r²SCAN+rVV10 gives O'-form phosphoric anhydride (100) a surface energy of 0.38 J m-2.
DFT-r2SCAN predicts that orthorhombic CdCu₂S₃SeSi (110) [Pmn2₁, no. 31] has a surface energy of 0.31 J m-2.
DFT-r2SCAN gives the (201) surface of Y2Os3B5 [C2] a surface energy of 2.17 J m-2.
DFT-r2SCAN gives tetragonal AsSSc (101) [P4/nmm, no. 129] a surface energy of 0.55 J m-2.